Computed values

| Formula | Case | Functional | Remark | Result |
|---|---|---|---|---|
| hydroxylated monoclinic ZrO2(-111) surface (4.5 bridging OH/nm²) | surface O atom (bonded to 3 Zr, and to Si of the adsorbate; 1.1 Å below the adsorbate-free surface's top heavy atom) beside intact adsorbed SiH2(NHtBu)2, surface concentration Γ = 0.75 nm⁻² | HSE06 ΔSCF on r²SCAN+rVV10 geometries | its lab check passed, but had no case like this; a bond of the surface opens | O 1s BE (vs. E_vac of the adsorbate-free surface, one-point calibration to experiment) 535.29 eV; O 1s binding energy shift relative to the substrate peak 0.66 eV |
| GaN(0001), with OH on three in four of the top Ga atoms and H2O on the rest | surface O atom (bonded to 2 H and Ga; donating 2 H bonds to O; level with the adsorbate-free surface's top heavy atom; one of 2 alike) beside reacted MoF6 (turned into F6MoO (with O from the slab, on Ga)), coverage 0.95 per nm² | PBEsol ΔSCF on r²SCAN+rVV10 geometries | its lab check passed, but had no case like this; the slab has an unscreened polarization field; the surface is metastable, as it has a lower form; the slab's own field lowers the top's lines by roughly 0.2 eV against the substrate's; other products may be lower | O 1s BE (vs. E_vac of the adsorbate-free surface, one-point calibration to experiment) 537.69 eV |
| hydroxylated hexagonal La2O3(0001), with 10.0 OH per nm² | surface O atom (bonded to 5 La; 3.3 Å below the adsorbate-free surface's top heavy atom) beside the adsorbed product of the step O-Zr(NEtMe)3* + H2O → O-Zr(NEtMe)2(OH)* + HNEtMe (earlier: Zr(NEtMe)4 binds at O-H and loses NEtMe as HNEtMe), coverage 0.83 per nm² | HSE06 ΔSCF on r²SCAN+rVV10 geometries | its lab check passed, but had no case like this; one of several forms of this termination; the surface is metastable, as it has a lower form; the product may have lower forms; a little less sure, as it converged slowly | O 1s BE (vs. E_vac of the adsorbate-free surface, one-point calibration to experiment) 531.57 eV |
| OH-terminated m-HfO2(-111) (terminal OH: 2.3 nm⁻², bridging OH: 2.3 nm⁻²) | surface O atom (bonded to 3 Hf, and to Hf of the adsorbate; 1.2 Å below the adsorbate-free surface's top heavy atom) beside intact adsorbed Hf(OiPr)4, surface concentration Γ = 0.57 nm⁻² | PBEsol ΔSCF on r²SCAN+rVV10 geometries | its lab check passed, but had no case like this | O 1s BE (vs. E_vac of the adsorbate-free surface, one-point calibration to experiment) 535.20 eV; O 1s binding energy shift relative to the substrate peak -0.15 eV |
| pristine anatase TiO2(101) | O atom (bonded to C, and to Ti of the surface) of intact adsorbed CoCp(CO)2, surface concentration Γ = 0.86 nm⁻² | HSE06 ΔSCF on r²SCAN+rVV10 geometries | its lab check passed, but had no case like this | O 1s BE (vs. E_vac of the adsorbate-free surface, one-point calibration to experiment) 538.97 eV; O 1s binding energy shift relative to the substrate peak 3.33 eV |
| α-cristobalite SiO2 (101) with silanol number α_OH = 4.9 nm⁻² (single silanols) | surface O atom (bonded to Si, and to Zr of the adsorbate; 0.4 Å below the adsorbate-free surface's top heavy atom) beside the adsorbed product of the step O-Zr(NMe2)3* + O3 → O-Zr(NMe2)2(NMeCH2-OOOH)* (earlier: Zr(NMe2)4 binds at O-H and loses NMe2 as HNMe2), surface concentration Γ = 0.61 nm⁻² | PBEsol ΔSCF on r²SCAN+rVV10 geometries | its lab check passed, but had no case like this; the product may have lower forms | O 1s BE (vs. E_vac of the adsorbate-free surface, one-point calibration to experiment) 536.38 eV; O 1s binding energy shift relative to the substrate peak -1.56 eV |
| hydroxylated wurtzite ZnO(0001), with 5.6 bridging OH per nm² | surface O atom (bonded to H and 2 Zn; accepting an H bond from O; 0.2 Å above the adsorbate-free surface's top heavy atom) beside the adsorbed product of the step O-H* + SnMe(NMe2)3 → O-SnMe(NMe2)2* + HNMe2, coverage 0.92 per nm² | HSE06 ΔSCF on r²SCAN+rVV10 geometries | its lab check passed, but had no case like this; the slab has an unscreened polarization field; the slab's own field lowers the top's lines by roughly 0.2 eV against the substrate's; the product may have lower forms | O 1s BE (vs. E_vac of the adsorbate-free surface, one-point calibration to experiment) 534.48 eV; O 1s binding energy shift relative to the substrate peak 1.37 eV |
| bare (100) face of MgO | O atom (bonded to C and Si, and to Mg of the surface; one of 4 alike) of intact adsorbed Si(OEt)4, surface concentration Γ = 0.71 nm⁻² | r²SCAN ΔSCF on r²SCAN+rVV10 geometries | its lab check passed, but had no case like this | O 1s BE (vs. E_vac of the adsorbate-free surface, one-point calibration to experiment) 536.44 eV; O 1s binding energy shift relative to the substrate peak 2.57 eV; initial-state term of ΔE_B(O 1s) relative to the substrate line 2.07 eV; screening component of the substrate-referenced oxygen 1s binding-energy shift 0.50 eV |
| hydroxylated α-Al2O3(0001), with 15.3 bridging OH per nm² | surface O atom (bonded to 2 Al, and to Sb of the adsorbate; accepting an H bond from O; 0.1 Å above the adsorbate-free surface's top heavy atom) beside the adsorbed product of the step O-H* + Sb(NMe2)3 → O-Sb(NMe2)2* + HNMe2, coverage 0.73 per nm² | HSE06 ΔSCF on r²SCAN+rVV10 geometries | its lab check passed, but had no case like this; the product may have lower forms; less sure, as electrons probably drifted into a level that the hole pulls down | O 1s BE (vs. E_vac of the adsorbate-free surface, one-point calibration to experiment) 534.36 eV; O 1s binding energy shift relative to the substrate peak 0.21 eV |
| amorphous Si3N4 with 4.3 F and 4.3 NH per nm² | O atom (in CO; bonded to C) of reacted CO (inserted into a surface Si-N bond), coverage 0.86 per nm² | r²SCAN ΔSCF on r²SCAN+rVV10 geometries | its lab check passed, but had no case like this; one small patch, and a learned potential made the glass; the surface is metastable, as it has a lower form; other products may be lower | O 1s BE (vs. E_vac of the adsorbate-free surface, one-point calibration to experiment) 535.91 eV |
| hydroxylated β-Ga2O3(010) at a terminal OH coverage of 5.8 nm⁻² and a bridging OH coverage of 5.8 nm⁻² | surface O atom (bonded to 2 Ga, and to Ga of the adsorbate; 1.7 Å below the adsorbate-free surface's top heavy atom) beside the adsorbed product of the step O-GaEt2* + O3 → O-GaEt(CH2CH2-OOOH)* (earlier: GaEt3 binds at O-H and loses Et as C2H6), surface concentration Γ = 0.73 nm⁻² | HSE06 ΔSCF on r²SCAN+rVV10 geometries | its lab check passed, but had no case like this; the product may have lower forms | O 1s BE (vs. E_vac of the adsorbate-free surface, one-point calibration to experiment) 535.88 eV; O 1s binding energy shift relative to the substrate peak 0.12 eV |